DFT results

When scheelite-type PWO is calculated with r2SCAN meta-GGA, the electron density-of-states effective mass is 4.54 mₑ, the electron effective mass in the lightest direction is 0.78 mₑ, the maximum directional electron effective mass is 17.21 mₑ, the vertical energy gap from the conduction band edge to the next band up is 0.58 eV, the hole DOS mass is 4.87 mₑ and the lowest hole effective mass in any crystal direction is 1.31 mₑ.
When GaRu₂V (Fm-3m) is calculated with r2SCAN meta-GGA, the electrical resistivity of a square nanowire 8 nm wide at room temperature (r2SCAN) is 70.7 micro-ohm cm.
When HgMnP₂Sr (P2₁/m) is calculated with r2SCAN meta-GGA, the net magnetization is 0.00 μB/atom.
When As4Ca3In2 (orthorhombic) is measured, the density is 4.69 g/cm³ (calculated from X-ray cell). When As₄Ca₃In₂ (Pnnm) is calculated with r2SCAN+rVV10, the mass density is 4.70 g/cc, the decomposition energy (negative if stable) is -16 meV atom⁻¹ and the cohesive energy E_c is 3.73 eV/atom.
We ran an optimally tuned hybrid (PBE-based, with a spin-orbit correction) on IInTe (P3m1) and found that its calculated energy difference ΔE_g between the smallest direct and fundamental band gaps using the optimally tuned (OT) hybrid is 0.00 eV.
When BaCo₂Se₈Ta₈ (P4₂/m) is calculated with GGA-PBEsol, the calculated band gap is 0.00 eV.
We ran r2SCAN meta-GGA on B₂BeCSc₂ (P-6m2) and found that its E_f is -0.72 eV/atom.
When HgLa₂Te (I4/mmm) is calculated with r2SCAN+rVV10, the net magnetization is 0.00 μB/atom.
We ran HSE06 hybrid DFT on KNbS₂ (P6₃/mmc) and found that its calculated band gap is 1.34 eV.
We ran GGA-PBEsol on TiAl3-type InPd₃ and found that its bulk resistivity at room temperature is 4.7 micro-ohm cm.
When BrClZr₂ (R3m) (temperature: 900) is calculated with scattering in proportion to the density of states in r2SCAN with spin-orbit coupling, the S (undoped, T = 900 K, τ⁻¹ ∝ DOS) is 73 μV/K.
When Zn2B2O5 (P-1) is calculated with r2SCAN meta-GGA, the high-frequency dielectric constant ε_∞ (r2SCAN) is 3.24.